Simulation summary

Q: What does rev-vdW-DF2 give for the reaction Ta(CH3O)2(NH3)* → Ta(CH3O)2* + NH3* on N-terminated ε-TaN(10-11) (remark: the barrier may be too low, as DFT didn't follow the whole path)?
A: The Ta-N distance in the transition state (breaking bond) is 2.86 Å, the magnitude of the transition state's imaginary frequency (rigid slab) is 133 cm-1, the net Bader charge on the adsorbate in the transition state is 0.59 e and the zero-point correction to the forward barrier is -0.03 eV.